- C<sub>2</sub>H<sub>5</sub>* → CH<sub>3</sub>* + CH<sub>2</sub>* on Mo(110): harmonic transition-state theory on r2SCAN+rVV10//rev-vdW-DF2 (remark: the same calculation in rev-vdW-DF2 missed its lab check on barriers) log10(k<sub>1</sub>/s⁻¹), forward step, T = 200 °C 0.5, log10(k<sub>1</sub>/s⁻¹), forward step, T = 300 °C 2.9, log10(k<sub>1</sub>/s⁻¹), forward step, T = 400 °C 4.6, log10 of the backward rate constant in site⁻¹ s⁻¹ at 300 °C and unit coverages -3.6